DFT results

When Sc6Ge2Te3Se [C2/m] is calculated with r2SCAN meta-GGA, the ε_2 at 0.5 eV excluding the intraband (Drude) term is 6.3, the ε_2 at 0.75 eV excluding the intraband (Drude) term is 3.5, the ε_2 at 1 eV excluding the intraband (Drude) term is 5.5, the ε_2 at 1.25 eV excluding the intraband (Drude) term is 9.8, the ε_2 at 1.5 eV excluding the intraband (Drude) term is 12 and the ε_2 at 2 eV excluding the intraband (Drude) term is 12.